DFT results

At the DFT-PBEsol level, osmium disilicide in P4/mmm, tetragonal shows a ΔHf of -0.27 eV per atom. In the lab, OsSi2 (Cmce) shows a formation enthalpy of -114.7 kJ/mol.
According to SCAN, Ta2V2CN3 in Pmm2 (remark: doubtful: it includes the strain energy of another functional's geometry) has a ΔHf of -0.87 eV per atom.
At the DFT-PBEsol level, AuTi2B2 in Cmmm, orthorhombic shows a ΔHf of -0.82 eV per atom.
At the DFT-PBEsol level, TaZr3N4 in Pmm2, orthorhombic shows a ΔHf of -1.72 eV per atom.
At the DFT-r2SCAN level, CaMgPd2Zn in I-4m2 shows a ΔHf of -0.58 eV per atom.
According to OFR2, InNb2Hf2 in I4/mmm, tetragonal has a ΔHf of -0.14 eV per atom.
According to OFR2, GaZrSi in P-6m2, hexagonal has a ΔHf of -0.36 eV per atom.
At the DFT-PBEsol level, SnCeMg in I4/mmm, tetragonal shows a ΔHf of -0.46 eV per atom.
At the rVV10 level, Bi3AsSe3Te3 in R3m, rhombohedral shows a ΔHf of -0.24 eV per atom.
According to DFT-HSE06, W3P in Pm-3n, cubic has a ΔHf of 0.26 eV per atom.
According to r2SCAN+D3(BJ), PtSnTiHfSe8 in P2/m, monoclinic has a ΔHf of -0.85 eV per atom.
According to DFT-HSE06, Zr2TaSi3C6 in P3m1, trigonal (remark: doubtful: it includes the strain energy of another functional's geometry) has a ΔHf of -0.02 eV per atom.